Relaxed structures from a DFT study of interstitial C at the coincidence interface of Al3Sc(111) with N-terminated WC-type TaN(0001)

They can include metastable forms and reference structures, such as a clean host or a free molecule. Learned potentials proposed many of the starting structures, and made any amorphous part.

A periodic cell (Al54CN48Sc18Ta36), relaxed in r2SCAN with the first 36 atoms held:
157
Lattice="8.6688 5.0049 0 -8.6688 5.0049 0 -2.8896 1.6683 22.9648" pbc="T T T"
Ta -2.89 1.668 19.296
Ta -7.229 4.173 19.303
Ta -4.33 4.173 19.303
Ta -1.45 4.173 19.303
Ta 1.45 4.173 19.303
Ta -8.669 6.667 19.303
Ta -5.779 6.673 19.296
Ta -2.89 6.667 19.303
Ta 0 6.673 19.296
Ta 2.89 6.667 19.303
Ta -4.339 9.178 19.303
Ta -1.44 9.178 19.303
N -5.779 3.336 20.667
N -2.89 3.285 20.737
N 0 3.336 20.667
N -10.158 5.864 20.737
N -7.18 5.864 20.737
N -4.378 5.864 20.737
N -1.401 5.864 20.737
N 1.401 5.864 20.737
N 4.379 5.864 20.737
N -5.779 8.29 20.737
N -2.89 8.341 20.667
N 0 8.29 20.737
Al -4.363 2.518 21.874
Al -1.417 2.518 21.874
Al -5.779 4.972 21.874
Al 0 4.972 21.874
Al -7.252 7.523 21.874
Al -4.307 7.523 21.874
Al -1.473 7.523 21.874
Al 1.473 7.523 21.874
Al -2.89 9.977 21.874
Sc -8.669 5.004 22.115
Sc -2.89 5.004 22.115
Sc 2.89 5.004 22.115
Sc -5.792 6.681 1.312
Sc -0.006 6.692 1.309
Sc 5.762 6.67 1.309
Al -0.019 1.644 1.425
Al -7.261 4.198 1.422
Al -4.326 4.191 1.429
Al -1.49 4.2 1.407
Al 1.456 4.202 1.423
Al 4.292 4.192 1.423
Al -2.902 6.656 1.429
Al 2.878 6.661 1.433
Al -1.441 9.194 1.434
Al -1.494 2.499 3.718
Al 1.43 2.509 3.724
Al -0.022 5.051 3.717
Sc -8.686 5.025 3.774
Al -5.782 5.037 3.758
Sc -2.898 5.01 3.761
Sc 2.862 5.009 3.773
Al 5.747 5.008 3.763
Al -4.364 7.495 3.756
Al -1.455 7.521 3.757
Al 1.428 7.533 3.762
Al 4.319 7.509 3.76
Al -2.938 3.331 6.103
Al 2.86 3.331 6.128
Sc -0.099 3.396 6.084
Al -4.32 5.83 6.105
Al 4.306 5.843 6.143
Al 7.167 5.837 6.093
Al -7.233 5.864 6.128
Al -1.466 5.884 6.102
Al 1.419 5.886 6.094
Al -0.019 8.364 6.142
Sc -5.793 3.356 6.176
Sc -2.914 8.345 6.176
C 1.445 2.499 7.323
Sc -2.863 1.666 8.482
Al 0.027 1.669 8.51
Al -4.32 4.121 8.523
Al 1.458 4.144 8.511
Al -1.468 4.183 8.528
Al 4.39 4.171 8.547
Sc -5.683 6.615 8.545
Sc 0.016 6.648 8.484
Al -2.84 6.687 8.523
Al 2.907 6.663 8.493
Al 1.473 9.127 8.545
Al -1.426 9.165 8.494
Sc -8.656 5.005 10.757
Sc -2.898 5.012 10.776
Sc 2.898 4.995 10.758
Al -4.284 2.474 10.924
Al -1.478 2.482 10.919
Al 1.498 2.472 10.939
Al -5.775 5.038 10.947
Al 0.001 5.047 10.92
Al 5.791 5.054 10.916
Al -4.361 7.488 10.946
Al -1.393 7.481 10.923
Al 1.406 7.474 10.916
N 0.001 3.338 12.007
N -2.881 8.342 12.018
N 2.895 8.335 12.017
N -2.886 3.301 12.109
N -10.136 5.856 12.108
N -7.189 5.852 12.116
N -4.358 5.854 12.129
N -1.411 5.856 12.11
N 1.42 5.851 12.108
N 4.37 5.855 12.107
N -5.773 8.306 12.115
N 0.005 8.305 12.108
Ta -2.885 1.667 13.521
Ta -4.328 4.169 13.506
Ta -1.445 4.171 13.5
Ta 1.451 4.172 13.501
Ta -8.666 6.668 13.5
Ta -5.775 6.671 13.529
Ta -2.884 6.669 13.506
Ta 0.004 6.671 13.522
Ta 2.894 6.668 13.5
Ta -4.332 9.177 13.502
Ta -1.438 9.175 13.5
Ta 1.445 9.174 13.502
N -2.886 3.34 14.961
N 0.002 3.335 14.95
N -10.106 5.835 14.96
N -7.227 5.835 14.961
N -4.327 5.835 14.964
N -1.446 5.835 14.961
N 1.452 5.835 14.96
N 4.333 5.836 14.96
N -5.777 8.346 14.961
N -2.886 8.341 14.953
N 0.003 8.345 14.96
N 2.892 8.339 14.953
Ta -2.888 1.667 16.407
Ta -7.222 4.169 16.403
Ta -4.333 4.169 16.404
Ta -1.442 4.169 16.403
Ta 1.446 4.169 16.403
Ta -8.667 6.672 16.402
Ta -5.778 6.672 16.409
Ta -2.887 6.673 16.404
Ta 0.002 6.672 16.407
Ta 2.891 6.672 16.403
Ta -4.332 9.175 16.403
Ta -1.443 9.174 16.403
N -5.778 3.335 17.846
N 0.001 3.336 17.846
N -2.889 8.341 17.846
N -2.888 3.339 17.851
N -10.11 5.836 17.851
N -7.226 5.837 17.851
N -4.331 5.837 17.852
N -1.446 5.837 17.851
N 1.449 5.836 17.851
N 4.333 5.837 17.851
N -5.778 8.344 17.851
N 0.001 8.344 17.851

A periodic cell (Al54CN48Sc18Ta36), relaxed in r2SCAN with the first 36 atoms held:
157
Lattice="8.6688 5.0049 0 -8.6688 5.0049 0 -2.8896 1.6683 22.9648" pbc="T T T"
Ta -2.89 1.668 19.296
Ta -7.229 4.173 19.303
Ta -4.33 4.173 19.303
Ta -1.45 4.173 19.303
Ta 1.45 4.173 19.303
Ta -8.669 6.667 19.303
Ta -5.779 6.673 19.296
Ta -2.89 6.667 19.303
Ta 0 6.673 19.296
Ta 2.89 6.667 19.303
Ta -4.339 9.178 19.303
Ta -1.44 9.178 19.303
N -5.779 3.336 20.667
N -2.89 3.285 20.737
N 0 3.336 20.667
N -10.158 5.864 20.737
N -7.18 5.864 20.737
N -4.378 5.864 20.737
N -1.401 5.864 20.737
N 1.401 5.864 20.737
N 4.379 5.864 20.737
N -5.779 8.29 20.737
N -2.89 8.341 20.667
N 0 8.29 20.737
Al -4.363 2.518 21.874
Al -1.417 2.518 21.874
Al -5.779 4.972 21.874
Al 0 4.972 21.874
Al -7.252 7.523 21.874
Al -4.307 7.523 21.874
Al -1.473 7.523 21.874
Al 1.473 7.523 21.874
Al -2.89 9.977 21.874
Sc -8.669 5.004 22.115
Sc -2.89 5.004 22.115
Sc 2.89 5.004 22.115
Sc -5.78 6.657 1.313
Sc -0.012 6.658 1.31
Sc 5.791 6.658 1.31
Al 0.005 1.621 1.422
Al -4.304 4.165 1.426
Al -1.462 4.167 1.433
Al 1.465 4.167 1.43
Al 4.313 4.167 1.429
Al -2.893 6.628 1.426
Al 2.89 6.62 1.409
Al -1.43 9.169 1.435
Al 1.412 9.17 1.422
Al -5.78 4.985 3.725
Al 1.416 7.464 3.719
Al 4.364 7.465 3.72
Al -1.431 2.473 3.763
Al 1.471 2.479 3.76
Sc -2.899 4.978 3.774
Al -0.006 4.989 3.759
Sc 2.889 4.994 3.763
Al 5.785 4.989 3.76
Al -4.359 7.486 3.758
Al -1.457 7.476 3.764
Sc 0.009 9.983 3.773
Al -2.861 3.29 6.094
Al 2.89 3.353 6.107
Al -7.205 5.817 6.128
Al -4.352 5.817 6.128
Al -1.455 5.812 6.144
Al 1.415 5.799 6.102
Al 4.363 5.798 6.104
Al 7.236 5.811 6.144
Sc 2.889 8.225 6.087
Al -0.03 8.295 6.095
Sc 0.011 3.315 6.177
Sc -2.899 8.319 6.179
C -5.778 5.006 7.324
Sc -2.902 1.693 8.484
Al -0.028 1.716 8.546
Al -7.206 4.192 8.511
Al -4.349 4.194 8.511
Al -1.445 4.192 8.495
Al 1.41 4.206 8.525
Al 4.371 4.205 8.525
Al 2.89 6.646 8.527
Al -2.861 6.721 8.547
Sc 0.014 6.697 8.482
Sc -5.778 6.784 8.545
Al -1.444 9.196 8.494
Sc -8.661 5.016 10.757
Sc -2.894 5.016 10.758
Sc 2.892 4.994 10.777
Al -4.297 2.483 10.92
Al -1.491 2.486 10.915
Al 1.476 2.49 10.946
Al -5.778 5.065 10.938
Al 0.001 5.063 10.923
Al 5.783 5.062 10.923
Al -4.364 7.494 10.945
Al -1.396 7.491 10.916
Al 1.41 7.489 10.919
N -5.778 3.337 12.008
N -0.003 3.345 12.017
N -2.885 8.349 12.017
N -2.891 3.309 12.107
N -10.143 5.862 12.108
N -7.195 5.863 12.115
N -4.362 5.862 12.116
N -1.414 5.861 12.107
N 1.416 5.861 12.109
N 4.366 5.86 12.11
N -5.778 8.314 12.129
N 0.003 8.314 12.107
Ta -2.889 1.673 13.521
Ta -7.227 4.175 13.5
Ta -4.33 4.176 13.501
Ta -1.447 4.177 13.5
Ta 1.447 4.177 13.506
Ta -8.67 6.674 13.502
Ta -5.779 6.677 13.529
Ta -2.887 6.674 13.502
Ta 0.001 6.678 13.521
Ta 2.89 6.673 13.5
Ta -4.335 9.182 13.506
Ta -1.441 9.182 13.5
N -5.779 3.339 14.95
N -2.889 3.345 14.96
N -0.001 3.34 14.953
N -10.109 5.839 14.96
N -7.229 5.839 14.961
N -4.329 5.839 14.961
N -1.448 5.839 14.96
N 1.449 5.84 14.961
N 4.331 5.84 14.961
N -5.779 8.35 14.964
N -2.888 8.345 14.953
N 0 8.35 14.959
Ta -2.889 1.67 16.407
Ta -7.224 4.172 16.402
Ta -4.335 4.172 16.402
Ta -1.444 4.172 16.403
Ta 1.444 4.172 16.404
Ta -8.669 6.675 16.403
Ta -5.779 6.675 16.409
Ta -2.889 6.675 16.403
Ta 0 6.675 16.407
Ta 2.89 6.675 16.402
Ta -4.333 9.177 16.404
Ta -1.445 9.177 16.403
N -5.779 3.337 17.846
N 0 3.337 17.847
N -2.889 8.342 17.846
N -2.89 3.34 17.851
N -10.111 5.838 17.851
N -7.227 5.838 17.851
N -4.332 5.838 17.851
N -1.447 5.838 17.851
N 1.448 5.838 17.851
N 4.332 5.838 17.851
N -5.779 8.345 17.851
N 0 8.345 17.851

A slab (Al54CN48Sc18Ta36), relaxed in r2SCAN with the first 36 atoms held:
157
Lattice="8.6688 5.0049 0 -8.6688 5.0049 0 0 0 34.59" pbc="T T F"
Ta 0 1.662 13.432
Ta -7.229 4.173 13.432
Ta -4.33 4.173 13.432
Ta -1.45 4.173 13.432
Ta 1.45 4.173 13.432
Ta 4.33 4.173 13.432
Ta 7.229 4.173 13.432
Ta -5.779 6.672 13.426
Ta -2.89 6.667 13.432
Ta 0 6.672 13.426
Ta 2.89 6.667 13.432
Ta 5.779 6.672 13.426
N -5.779 3.336 14.796
N 0 3.336 14.796
N 5.779 3.336 14.796
N -1.489 0.859 14.867
N 1.489 0.859 14.867
N -2.89 3.285 14.867
N 2.89 3.285 14.867
N -4.378 5.864 14.867
N -1.401 5.864 14.867
N 1.401 5.864 14.867
N 4.379 5.864 14.867
N 0 8.29 14.867
Al -4.363 2.518 16.003
Al -1.417 2.518 16.003
Al 1.417 2.518 16.003
Al 4.362 2.518 16.003
Al -5.779 4.972 16.003
Al 0 4.972 16.003
Al 5.779 4.972 16.003
Al -1.473 7.523 16.003
Al 1.473 7.523 16.003
Sc 0 -0.001 16.244
Sc -2.89 5.004 16.244
Sc 2.89 5.004 16.244
N -1.448 0.842 6.5
N 1.441 0.842 6.5
N -5.783 3.344 6.499
N -2.893 3.344 6.5
N -0.004 3.344 6.499
N 2.886 3.343 6.5
N 5.776 3.344 6.499
N -4.338 5.847 6.5
N -1.448 5.847 6.5
N 1.441 5.847 6.5
N 4.331 5.847 6.5
N -0.004 8.348 6.5
Ta 0.001 1.667 7.558
Ta -4.333 4.169 7.557
Ta -1.444 4.169 7.557
Ta 1.446 4.169 7.557
Ta 4.335 4.169 7.557
Ta -5.778 6.672 7.559
Ta -2.889 6.672 7.557
Ta 0.001 6.672 7.559
Ta 2.891 6.672 7.558
Ta 5.78 6.672 7.559
Ta -1.444 9.174 7.557
Ta 1.446 9.174 7.557
N -2.889 3.334 9.134
N 0.001 3.334 9.134
N 2.891 3.335 9.134
N -7.223 5.837 9.135
N -4.333 5.837 9.134
N -1.444 5.837 9.134
N 1.446 5.837 9.135
N 4.335 5.837 9.135
N 7.225 5.837 9.135
N -2.888 8.339 9.134
N 0.001 8.339 9.134
N 2.891 8.339 9.134
Ta -2.89 1.667 10.535
Ta 0 1.668 10.534
Ta 2.89 1.668 10.535
Ta -7.224 4.17 10.534
Ta -4.335 4.17 10.534
Ta -1.445 4.17 10.534
Ta 1.445 4.17 10.534
Ta 4.335 4.17 10.534
Ta 7.224 4.17 10.534
Ta -2.889 6.673 10.534
Ta 0 6.672 10.535
Ta 2.89 6.673 10.534
N -1.442 0.832 11.996
N -5.779 3.336 11.99
N -2.89 3.338 11.995
N 0 3.336 11.99
N 2.89 3.338 11.995
N -7.226 5.837 11.995
N -4.332 5.837 11.995
N -1.447 5.837 11.995
N 1.448 5.837 11.995
N 4.332 5.837 11.995
N -2.889 8.341 11.99
N 0 8.343 11.996
Sc -5.767 3.335 18.415
Sc 0 3.335 18.415
Sc 5.767 3.334 18.414
Al -2.885 3.301 18.53
Al 2.884 3.301 18.529
Al 7.194 5.849 18.526
Al -7.193 5.85 18.525
Al -4.354 5.85 18.535
Al -1.422 5.853 18.531
Al 1.425 5.852 18.533
Al 4.356 5.851 18.534
Al 0 8.301 18.513
Al 0 1.672 20.831
Al -1.468 9.159 20.833
Al 1.465 9.16 20.832
Sc 2.879 1.661 20.882
Al -4.32 4.161 20.872
Al -1.418 4.168 20.87
Al 1.417 4.168 20.872
Al 4.32 4.161 20.872
Al -2.893 6.68 20.871
Sc 0.001 6.683 20.871
Al 2.894 6.678 20.869
Sc 5.789 6.666 20.883
Al -5.753 4.991 23.22
Al 5.753 4.989 23.22
Al 0 5.05 23.247
Al -1.466 7.5 23.23
Al 1.466 7.5 23.229
Sc 0 9.944 23.19
Al -4.323 2.502 23.262
Al -1.432 2.524 23.259
Al 1.432 2.525 23.259
Al 4.325 2.503 23.261
Sc -2.881 5.011 23.259
Sc 2.879 5.012 23.257
C 0 1.72 24.46
Sc -5.793 3.398 25.561
Sc 5.791 3.397 25.565
Al -4.326 5.893 25.631
Al 4.325 5.894 25.631
Al -0.002 8.373 25.645
Al -1.418 0.866 25.656
Al 1.418 0.867 25.652
Al -2.929 3.45 25.679
Sc -0.001 3.467 25.706
Al 2.928 3.453 25.679
Al -1.492 5.907 25.663
Al 1.492 5.908 25.662
Sc -2.879 1.748 27.924
Sc 2.878 1.749 27.921
Sc -0.002 6.717 27.944
Al -7.258 4.26 28.075
Al -4.341 4.256 28.089
Al 4.333 4.26 28.083
Al 7.254 4.258 28.087
Al -2.894 6.72 28.112
Al 2.894 6.72 28.11
Al 0 1.708 28.215
Al -1.496 4.263 28.197
Al 1.494 4.26 28.202

A slab (Al54CN48Sc18Ta36), relaxed in r2SCAN with the first 36 atoms held:
157
Lattice="8.6688 5.0049 0 -8.6688 5.0049 0 0 0 34.59" pbc="T T F"
Ta 0 1.662 13.432
Ta -7.229 4.173 13.432
Ta -4.33 4.173 13.432
Ta -1.45 4.173 13.432
Ta 1.45 4.173 13.432
Ta 4.33 4.173 13.432
Ta 7.229 4.173 13.432
Ta -5.779 6.672 13.426
Ta -2.89 6.667 13.432
Ta 0 6.672 13.426
Ta 2.89 6.667 13.432
Ta 5.779 6.672 13.426
N -5.779 3.336 14.796
N 0 3.336 14.796
N 5.779 3.336 14.796
N -1.489 0.859 14.867
N 1.489 0.859 14.867
N -2.89 3.285 14.867
N 2.89 3.285 14.867
N -4.378 5.864 14.867
N -1.401 5.864 14.867
N 1.401 5.864 14.867
N 4.379 5.864 14.867
N 0 8.29 14.867
Al -4.363 2.518 16.003
Al -1.417 2.518 16.003
Al 1.417 2.518 16.003
Al 4.362 2.518 16.003
Al -5.779 4.972 16.003
Al 0 4.972 16.003
Al 5.779 4.972 16.003
Al -1.473 7.523 16.003
Al 1.473 7.523 16.003
Sc 0 -0.001 16.244
Sc -2.89 5.004 16.244
Sc 2.89 5.004 16.244
N -1.448 0.842 6.499
N 1.442 0.842 6.499
N -5.783 3.344 6.499
N -2.893 3.344 6.499
N -0.004 3.344 6.499
N 2.886 3.344 6.499
N 5.776 3.344 6.499
N -4.338 5.847 6.499
N -1.448 5.847 6.499
N 1.441 5.847 6.499
N 4.331 5.847 6.499
N -0.004 8.349 6.499
Ta -2.889 1.667 7.559
Ta 0.001 1.667 7.557
Ta -7.223 4.169 7.557
Ta -4.333 4.169 7.557
Ta -1.444 4.169 7.557
Ta 1.446 4.169 7.557
Ta 4.335 4.169 7.557
Ta -5.778 6.672 7.559
Ta -2.889 6.672 7.557
Ta 0.001 6.672 7.559
Ta 2.891 6.672 7.557
Ta -1.444 9.174 7.557
N -2.889 3.334 9.134
N 0.001 3.334 9.134
N 2.891 3.334 9.134
N -7.223 5.837 9.134
N -4.333 5.837 9.134
N -1.444 5.837 9.134
N 1.446 5.837 9.134
N 4.335 5.837 9.134
N 7.225 5.837 9.134
N -2.889 8.339 9.134
N 0.001 8.339 9.134
N 2.891 8.339 9.134
Ta -2.89 1.668 10.534
Ta 0 1.668 10.534
Ta 2.89 1.667 10.534
Ta -7.224 4.17 10.534
Ta -4.335 4.17 10.534
Ta -1.445 4.17 10.534
Ta 1.445 4.17 10.534
Ta 4.335 4.17 10.534
Ta 7.224 4.17 10.534
Ta -2.889 6.673 10.534
Ta 0 6.672 10.535
Ta 2.89 6.673 10.534
N -1.442 0.832 11.995
N -5.779 3.336 11.99
N -2.89 3.338 11.995
N 0 3.336 11.99
N 2.89 3.338 11.995
N 5.779 3.336 11.99
N -7.226 5.837 11.995
N -4.332 5.837 11.995
N -1.447 5.837 11.995
N 1.448 5.837 11.996
N 4.332 5.837 11.995
N 0 8.343 11.995
Sc -5.776 3.335 18.416
Sc 0 3.338 18.415
Sc 5.783 3.339 18.421
Al -1.462 0.851 18.53
Al 1.475 0.853 18.526
Al -2.888 3.305 18.522
Al 2.89 3.308 18.528
Al -4.356 5.855 18.533
Al -1.415 5.86 18.52
Al 1.422 5.856 18.524
Al 4.364 5.856 18.522
Al 0.005 8.318 18.528
Al -1.443 4.174 20.849
Sc -2.891 1.668 20.86
Al 0.002 1.676 20.865
Sc 2.897 1.675 20.875
Al -7.219 4.174 20.864
Al -4.345 4.171 20.862
Al 1.436 4.164 20.861
Al 4.343 4.171 20.861
Al 7.224 4.173 20.878
Al -2.886 6.687 20.862
Sc -0.001 6.677 20.861
Al 2.892 6.679 20.851
Al -4.327 2.5 23.218
Al -1.436 2.525 23.202
Al 1.444 2.513 23.234
Al -5.773 5.007 23.237
Sc -2.895 5.018 23.228
Al -0.005 5.018 23.217
Sc 2.89 5.002 23.227
Al 5.788 5.001 23.25
Al -1.448 7.526 23.248
Al 1.466 7.513 23.203
Sc 0.023 0.021 23.279
Al 4.356 2.522 23.259
Sc -0.03 3.39 25.534
Sc 2.913 8.306 25.537
Al -1.491 0.918 25.562
Al 2.874 3.34 25.648
Al -2.904 3.389 25.609
Al -4.348 5.842 25.649
Al -1.5 5.84 25.625
Al 1.473 5.818 25.608
Al 4.3 5.806 25.62
Al 0.045 8.28 25.565
Sc 5.845 3.385 25.684
Al 1.312 0.768 25.801
C 0.948 0.564 27.921
Al 7.787 4.512 27.9
Sc -0.026 6.668 27.899
Sc 5.746 6.675 27.895
Sc 2.787 1.622 27.999
Al -4.262 4.196 28.008
Al 1.488 4.24 28.004
Al 4.263 4.166 28.071
Al -1.581 4.268 28.064
Al 2.895 6.527 28.066
Al -2.938 6.639 28.081
Al -0.179 2.088 28.216
Al 1.714 8.838 28.222

A slab (Al54CN48Sc18Ta36), relaxed in r2SCAN with the first 36 atoms held:
157
Lattice="8.6688 5.0049 0 -8.6688 5.0049 0 0 0 34.59" pbc="T T F"
Ta 0 1.662 13.432
Ta -7.229 4.173 13.432
Ta -4.33 4.173 13.432
Ta -1.45 4.173 13.432
Ta 1.45 4.173 13.432
Ta 4.33 4.173 13.432
Ta 7.229 4.173 13.432
Ta -5.779 6.672 13.426
Ta -2.89 6.667 13.432
Ta 0 6.672 13.426
Ta 2.89 6.667 13.432
Ta 5.779 6.672 13.426
N -5.779 3.336 14.796
N 0 3.336 14.796
N 5.779 3.336 14.796
N -1.489 0.859 14.867
N 1.489 0.859 14.867
N -2.89 3.285 14.867
N 2.89 3.285 14.867
N -4.378 5.864 14.867
N -1.401 5.864 14.867
N 1.401 5.864 14.867
N 4.379 5.864 14.867
N 0 8.29 14.867
Al -4.363 2.518 16.003
Al -1.417 2.518 16.003
Al 1.417 2.518 16.003
Al 4.362 2.518 16.003
Al -5.779 4.972 16.003
Al 0 4.972 16.003
Al 5.779 4.972 16.003
Al -1.473 7.523 16.003
Al 1.473 7.523 16.003
Sc 0 -0.001 16.244
Sc -2.89 5.004 16.244
Sc 2.89 5.004 16.244
N -1.448 0.842 6.5
N 1.442 0.842 6.5
N -5.783 3.344 6.499
N -2.893 3.344 6.5
N -0.004 3.344 6.499
N 2.886 3.344 6.5
N 5.776 3.344 6.499
N -4.338 5.847 6.5
N -1.448 5.847 6.5
N 1.441 5.847 6.5
N 4.331 5.847 6.5
N -0.004 8.349 6.5
Ta -2.889 1.667 7.559
Ta 0.001 1.667 7.557
Ta -7.223 4.169 7.557
Ta -4.333 4.169 7.557
Ta -1.444 4.169 7.557
Ta 1.446 4.169 7.557
Ta 4.335 4.169 7.557
Ta -5.778 6.672 7.559
Ta -2.889 6.672 7.557
Ta 0.001 6.672 7.559
Ta 2.891 6.672 7.557
Ta -1.444 9.174 7.557
N -2.889 3.334 9.134
N 0.001 3.334 9.134
N 2.891 3.334 9.134
N -7.223 5.837 9.134
N -4.333 5.837 9.134
N -1.444 5.837 9.134
N 1.446 5.837 9.134
N 4.335 5.837 9.134
N 7.225 5.837 9.134
N -2.889 8.339 9.134
N 0.001 8.339 9.134
N 2.891 8.339 9.134
Ta -2.89 1.667 10.535
Ta 0 1.668 10.534
Ta 2.89 1.667 10.535
Ta -7.224 4.17 10.534
Ta -4.334 4.17 10.534
Ta -1.445 4.17 10.534
Ta 1.445 4.17 10.534
Ta 4.335 4.17 10.534
Ta 7.224 4.17 10.534
Ta -2.889 6.673 10.534
Ta 0 6.672 10.535
Ta 2.89 6.673 10.534
N -1.442 0.832 11.995
N -5.779 3.336 11.99
N -2.889 3.338 11.995
N 0 3.336 11.99
N 2.89 3.338 11.995
N -7.226 5.837 11.995
N -4.332 5.837 11.995
N -1.447 5.837 11.995
N 1.448 5.837 11.995
N 4.332 5.837 11.995
N -2.889 8.341 11.99
N 0 8.343 11.995
Sc -5.778 3.336 18.415
Sc 0.001 3.335 18.416
Sc 5.779 3.336 18.415
Al -1.468 0.849 18.528
Al 1.471 0.849 18.528
Al -2.889 3.305 18.524
Al 2.89 3.302 18.524
Al -4.353 5.851 18.534
Al -1.421 5.855 18.528
Al 1.421 5.855 18.529
Al 4.357 5.854 18.529
Al -0.001 8.312 18.527
Sc -2.892 1.669 20.867
Al 0.003 1.672 20.861
Al -7.217 4.167 20.868
Al -4.336 4.165 20.869
Al -1.443 4.173 20.86
Al 1.439 4.169 20.857
Al 4.339 4.166 20.864
Al 7.217 4.173 20.869
Sc -5.773 6.668 20.864
Al -2.889 6.685 20.869
Sc -0.003 6.685 20.866
Al 2.887 6.686 20.867
Al -1.439 2.507 23.203
Al 1.455 2.499 23.197
Al -5.767 4.987 23.243
Al -0.001 5.021 23.201
Sc 2.88 5.004 23.24
Al 5.765 5.018 23.244
Al -4.325 7.511 23.238
Al -1.458 7.532 23.239
Al 1.451 7.519 23.238
Al 4.333 7.496 23.241
Sc -0.003 0.018 23.264
Sc -2.878 5 23.265
Sc 0.04 3.364 25.507
Al 2.898 3.364 25.637
Sc 5.768 3.36 25.588
Al -7.212 5.808 25.619
Al 1.467 5.839 25.641
Al -1.473 5.872 25.617
Sc 2.9 8.328 25.588
Al -2.897 3.337 25.669
Al -4.29 5.817 25.685
Al 4.276 5.811 25.653
Al 7.215 5.837 25.673
Al -0.003 8.4 25.679
C -1.465 2.497 26.873
Sc 2.832 1.659 27.924
Sc -0.046 6.643 27.922
Al -1.471 4.197 28.043
Al 0.006 1.649 28.05
Al 4.211 4.14 28.093
Al 1.414 4.164 28.114
Al 2.793 6.604 28.101
Sc 5.672 6.62 28.061
Al -2.947 6.655 28.102
Al 1.39 9.148 28.096
Al -4.385 4.202 28.181
Al -1.444 9.125 28.182
